First-principles data

crystal & case & theory & remark & nuclear quadrupole coupling constant C_Q of ⁷¹Ga [MHz] \\
\hline
InGaZnO4 in a low-density amorphous state at 5.53 g/cm³ & Ga atom (bonded to 4 O at 1.81 to 1.93 Å), defect-free quenched configuration #7 & r2SCAN with semicore states & such values missed their lab check; a learned potential made the glass & 20.9 \\